Computed values

When an ordered monolayer of the carboxylic acid C12H24O3 (R-COOH → RCOO* + H*, R = 11-hydroxyundecyl, H* on a surface anion) on uncoated AlN(10-10) substrate is calculated with rev-vdW-DF2 (remark: this kind of calculation missed its lab check), the packing density with the lowest energy per molecule among 2.59, 3.24 and 4.32 is 3.24 molecules/nm².